DFT results

With PET-OMat-S (machine-learned potential), we obtain for the CsCl-type CsI (110) surface (9.6 Å thick film) a surface energy σ of 0.09 J/m^2.
Calculations on the ordered Cd$_{0.5}$Zn$_{0.5}$Se$_{0.5}$Te$_{0.5}$ (11$\bar{2}$0) surface (R3m, #160) (6.4 Å thick film) with PET-OMat-S (machine-learned potential) yield a surface energy σ of 0.26 J/m^2.
With PET-OMAD-S+D3(BJ) (machine-learned potential), we obtain for the InGaAlAs$_{3}$ (010) surface (Cm, #8) (6.2 Å thick film) a surface energy σ of 0.93 J/m^2.
With GGA-PBEsol, we obtain for the B2 NiMn (110) surface (10.3 Å thick film) (remark: doubtful: it includes the strain energy of another functional's geometry) a surface energy σ of 2.03 J/m^2.